With DFT (LDA), we obtain for AgK5Te3 (#189) a mean electron effective mass of 0.22 electron masses. Calculations on AgCl2Cu (#115) with DFT-PBEsol (remark: doubtful: the gap is so narrow that the bands may be inverted) yield a mean electron effective mass of 0.16 electron masses. Calculations on BrCl2CsPb (#123) with DFT-PBE yield a mean electron effective mass of 0.22 electron masses. Calculations on Rb2CaSnIBr5 (Pmmm) with DFT-PBEsol yield a mean electron effective mass of 0.20 electron masses. Calculations on C6Si5Sn (#5) ((100)-plane biaxial strain: +0.8%) with GFN1-xTB (tight binding) (remark: doubtful) yield a mean electron effective mass of 0.44 electron masses. With DFT (r2SCAN), we obtain for B2NP (P-6m2) a mean electron effective mass of 0.26 electron masses. With optB88-vdW, we obtain for PtS4Sn (#12) a mean electron effective mass of 0.42 electron masses. With DFT-PBE, we obtain for InN4Sc3 (#11) a mean electron effective mass of 0.46 electron masses. With GFN1-xTB (tight binding), we obtain for HfO8Ti3 (#65) (remark: doubtful) a mean electron effective mass of 1.40 electron masses. Calculations on CdGe2O6Zn (#146) with DFT-PBEsol yield a mean electron effective mass of 0.21 electron masses. Calculations on Mg2CdZnTe4 (Pm) with DFT (r2SCAN) yield a mean electron effective mass of 0.17 electron masses. With DFT-PBE, we obtain for Al2InN4Sc (#156) ((11-20)-plane biaxial strain: -0.75%) a mean electron effective mass of 0.28 electron masses. Calculations on Cd2MoO8W (#3) with DFT-PBE (remark: doubtful: the k-points may have missed a band edge, or a crossing of bands) yield a mean electron effective mass of 1.65 electron masses. With DFT-PBEsol, we obtain for cubic BaSnO3 (Pm-3m) (+1% uniaxial strain along [001], other dimensions held) a mean electron effective mass of 0.15 electron masses. In the lab, BaSnO3 (cubic perovskite, Pm-3m) shows an electron mass of 0.36 m_e (film, 7.6e+20 carriers per cm³, heavily n-type doped, nonparabolic band). Calculations on O6SiSnZn2 (#146) with mBJ yield a mean electron effective mass of 0.36 electron masses. With DFT (r2SCAN), we obtain for LuO8Ta2Y (#5) (under uniaxial strain of +1% in the [010] direction) (remark: doubtful) a mean electron effective mass of 1.44 electron masses. Calculations on MgO5Sn2 (#63) with DFT-PBEsol yield a mean electron effective mass of 0.27 electron masses. With DFT (LDA), we obtain for AlInN4Sc2 (#10) a mean electron effective mass of 0.51 electron masses. With SCAN, we obtain for a free-standing 2D crystal of PtSe4Sn (remark: doubtful) a mean electron effective mass of 0.71 electron masses. With DFT (r2SCAN), we obtain for anatase-type tin dioxide (#141) (external pressure of 9 GPa) a mean electron effective mass of 0.27 electron masses. As measured, SnO2 (rutile, P42/mnm) at ambient pressure has an electron mass of 0.24 m_e. Calculations on perovskite SrTaNO2 (I4/mcm) (+2.4% biaxial strain in the (001) plane, other dimensions held) with DFT-PBEsol yield a mean electron effective mass of 0.43 electron masses. With DFT-PBE, we obtain for Mg5S8Zn3 (#160) a mean electron effective mass of 0.40 electron masses. Calculations on Li2Se4SnZn (#82) ((001)-plane biaxial strain: +1%) with optB88-vdW yield a mean electron effective mass of 0.25 electron masses. With DFT (r2SCAN), we obtain for NaAuBr2 (R-3m) (on the lattice of AgAuBr2) a mean electron effective mass of 0.27 electron masses.